- HgPt, thin (110)-oriented layer, ~8 Å thick, outermost Hg replaced by Ag: r2SCAN DOS within ~0.2 eV of E_F 0.457 states/eV per atom
- BaIr2As2 (I4/mmm), (100) surface, 8.1 Å film: BEEF-vdW DOS within ~0.2 eV of E_F 0.329 states/eV per atom
- Ti2Ni3Si4 (Cmce), (110) surface, 4.7 Å film: BEEF-vdW DOS within ~0.2 eV of E_F 0.794 states/eV per atom
- ScAlGe, (100) film, about 8 Å thick (on the ordered crystal's own axes): HSE06 DOS within ~0.2 eV of E_F 0.343 states/eV per atom
- Zr3O, thin (10-10)-oriented layer, ~8 Å thick, outermost O replaced by N: PBEsol DOS within ~0.2 eV of E_F 0.862 states/eV per atom
- Pt3Ru (No. 123): r2SCAN (remark: doubtful) DOS within ~0.2 eV of E_F 1.084 states/eV per atom
- Fe5WSi4, (110) film, about 8 Å thick (on the ordered crystal's own axes), with Cr for the outermost Fe: PBEsol (remark: doubtful) DOS within ~0.2 eV of E_F 0.801 states/eV per atom, spin polarization ratio near the Fermi energy -5.37 %, max. atomic spin moment m_s 1.843 μ_B
- CeRuSi3 (I4mm): PBEsol DOS within ~0.2 eV of E_F 0.920 states/eV per atom
- AlPdZr2 (No. 123): r2SCAN DOS within ~0.2 eV of E_F 0.699 states/eV per atom
- HfRhAl (Pnma), (001) surface, 11.2 Å film: PBEsol DOS within ~0.2 eV of E_F 0.585 states/eV per atom
- Pt2Sc3 (No. 164): r2SCAN DOS within ~0.2 eV of E_F 0.494 states/eV per atom
- Hf2Se3 (No. 15), (010) surface plane, 5.6 Å thick layer: LDA (remark: doubtful) DOS within ~0.2 eV of E_F 0.638 states/eV per atom
- Fe2CaSiP, thin (100)-oriented layer, thickness ≈ 8 Å: vdW-DF-cx DOS within ~0.2 eV of E_F 0.773 states/eV per atom, spin polarization ratio near the Fermi energy -34.48 %, max. atomic spin moment m_s 1.645 μ_B
- PdBaP (No. 194): r2SCAN DOS within ~0.2 eV of E_F 0.592 states/eV per atom
- Al5CuNi4 (No. 123), (101) surface plane, 8.5 Å thick layer: optB88-vdW DOS within ~0.2 eV of E_F 0.469 states/eV per atom
- InIr2Zr (No. 139), (100) surface plane, 8.6 Å thick layer: v2-sregTM DOS within ~0.2 eV of E_F 0.487 states/eV per atom